compound; system; functional; remark; transition-state energy (relative to the separated reactants) [eV]; activation barrier (from the adsorbed state) [eV]; shift of the transition-state energy by the inhibitor (inhibited less uninhibited surface, each at its best site) [eV]; reaction energy (from the separated reactants to the adsorbed products) [eV]; reaction energy (from the separated reactants to the separated products) [eV]
amorphous SiO2 surface bearing 4.1 OH groups per nm²; "reaction Mo(CO)6 → Mo(CO)5* + CO at a full inhibitor layer of pivalic acid (bound by tBuCOOH + OH* → C5H9O2* + H2O; 2.8 per nm²), A = 1.45 nm² per cell"; HSE06-D3(BJ)//r2SCAN+rVV10; "not checked against measurements; one patch of a glass that a learned potential made; the slab has a lower form"; 1.53; 2.10; 1.28; 1.21; 1.39